Computed values

Calculations on a surface In atom (bonded to 4 O; 4.2 Å below the adsorbate-free surface's top heavy atom) beside reacted F2 (split into F (on Ga and Zn) and F (on Zn)) on clean amorphous InGaZnO4 surface (areal coverage of 0.86 per square nanometer) with PBEsol ΔSCF on r2SCAN+rVV10 geometries (remark: its lab check passed, but had no case like this; one small patch, and a learned potential made the glass; other products may be lower) yield an In 3d5/2 chemical shift referenced to the substrate's own In 3d5/2 line of 0.23 eV.

Calculations on an In atom (in CH4InO; bonded to O and C, and to 2 O of the surface) of the adsorbed product of the step O-InMe2* + H2O → O-InMe(OH)* + CH4 (earlier: InMe3 binds at O-H and loses Me as CH4) on α-cristobalite SiO2(101) with 4.9 single silanols per nm² (coverage 0.61 per nm²) with PBEsol ΔSCF on r2SCAN+rVV10 geometries (remark: not checked against measurements; the product may have lower forms) yield a binding-energy shift ΔEB of the In 3d5/2 peak from In with 3 C neighbours in trimethylindium vapour of 0.52 eV.

With HSE06 ΔSCF on r2SCAN+rVV10 geometries, we obtain for a surface In atom (bonded to 5 O, and to Cl of the adsorbate; 1.0 Å below the adsorbate-free surface's top heavy atom; one of 2 alike) beside the adsorbed product of the step HfCl4 → HfCl3* + Cl* on uncovered (111) face of In2O3 in its bixbyite form (areal coverage of 0.56 per square nanometer) (remark: its lab check passed, but had no case like this; the product may have lower forms) an In 3d5/2 chemical shift referenced to the substrate's own In 3d5/2 line of 0.08 eV.